crystal; symmetry; system; theory; remark; result
Cd6SeTe5; P1; neutral Te vacancy (site 4 of 5), 24-atom cell, from the pure elements; r²SCAN; -; defect formation energy 2.7 eV
In6ReO12; R-3; neutral Cu interstitial, 38-atom cell; r²SCAN; -; net spin magnetization integrated over the cell 2.995 μB
LaCrF6; Fm-3m; (001) surface, 4.2 Å film; HSE; -; "mean nearest-neighbor separation 1.960 Å; slab thickness d between the centres of the outermost atoms 3.651 Å; shortest interatomic contact 1.825 Å"
tetragonal Ba2Rh3PdSb4; P-4m2, no. 115; neutral missing antimony atom (site 3 of 3), 30-atom host supercell; r2SCAN+SOC; -; density of states within about 0.4 eV of the Fermi energy 0.544 states/eV per atom
trigonal CaAlSiH; P3m1, no. 156; (11-20)-oriented surface, film 4.1 angstroms in thickness; r2SCAN+rVV10; -; computed bandgap energy 0.6 eV
triclinic BiTe2Br4; P-1, no. 2; atomically thin sheet, 2L; HSE06+D3; -; computed bandgap energy 1.6 eV
MoO2Cl2; -; F substituting for O (site 2 of 2) in a sheet, 1 in 8; HSEsol; -; ionization energy 7.1 eV
CsCrTe2; R-3m; (11-20) surface, 8.3 Å film; GGA-PBEsol; -; E_surf 0.4 J/m²
monoclinic Mg2PdAu8; C2/m, no. 12; (001)-oriented surface, film 6.2 angstroms in thickness; GGA-PBEsol; -; E_surf 1.3 J/m²
Hf4Zn; Fmmm; -; DFT-LDA; -; computed bandgap energy 0.0 eV
orthorhombic AgCNS; Pnnm, no. 58; antimony dopant on a sulfur site, substitution level 1/16; GGA-PBEsol; -; "net spin magnetization integrated over the cell 0.995 μB; maximum spin magnetic moment on a single atom 0.088 μB"
triclinic Ag2PdSnF8; P-1, no. 2; (110)-oriented surface, film 11.2 angstroms in thickness; HSE; -; computed Eg (direct) 2.897 eV
cubic TiFe2Rh; F-43m, no. 216; (110)-oriented surface, film 8.3 angstroms in thickness; SCAN+rVV10; doubtful; "density of states within about 0.2 eV of the Fermi energy 0.661 states/eV per atom; near-EF spin polarization -18.86 %; maximum spin magnetic moment on a single atom 3.146 μB"
tetragonal Pd2InGa; P4/mmm, no. 123; (110)-oriented surface, film 6.5 angstroms in thickness; GGA-PBEsol; -; E_surf 1.1 J/m²
tetragonal Fr4TiSe4; I-42m, no. 121; neutral missing selenium atom, 36-atom host supercell; M06-SX; -; "computed widest DOS gap near the Fermi level EF 1.695 eV; computed HOMO-LUMO energy gap ΔEHL 1.040 eV"
trigonal Fe3Co5Pd2; P3m1, no. 156; -; r²SCAN; -; "density of states within about 0.4 eV of the Fermi energy 0.896 states/eV per atom; near-EF spin polarization -69.32 %; maximum spin magnetic moment on a single atom 3.001 μB"
monoclinic PbCdSn2S4; Pm, no. 6; neutral missing sulfur atom (next to 4 Pb and 2 Sn), 32-atom cell, chemical potentials of the pure elements; rVV10; -; defect formation energy 2.2 eV
triclinic Nb4GeSe8; P-1, no. 2; neutral missing niobium atom (site 1 of 2), 26-atom host supercell; r²SCAN; -; density of states within about 0.4 eV of the Fermi energy 0.350 states/eV per atom
KLiO; Cmce; (001) surface, 6.4 Å film; r²SCAN; -; E_vac − E_CBM 1.6 eV
monoclinic Ba2FeCu3Ga10; Cm, no. 8; -; HSE; -; "density of states within about 0.4 eV of the Fermi energy 0.271 states/eV per atom; mixing enthalpy with respect to Immm BaFe2Ga5 and Immm BaCu2Ga5 77.05 meV atom⁻¹"
tetragonal MgRuAs; P4/nmm, no. 129; neutral missing magnesium atom, 24-atom host supercell; r²SCAN; -; density of states within about 0.4 eV of the Fermi energy 0.389 states/eV per atom
trigonal HfZrCN; P3m1, no. 156; oxygen dopant on a nitrogen site (site 1 of 3), substitution level 1/9; r2SCAN+D3(BJ)-ATM; -; energy of substitution -1.4 eV
cubic SrCaSi; F-43m, no. 216; (110)-oriented surface, film 7.8 angstroms in thickness; evGW0@r2SCAN; -; computed Eg (direct) 1.191 eV
tetragonal MnAgAl2; P4/mmm, no. 123; (110)-oriented surface, film 3.9 angstroms in thickness; DFT-LDA; -; "near-EF spin polarization -41.08 %; maximum spin magnetic moment on a single atom 3.373 μB"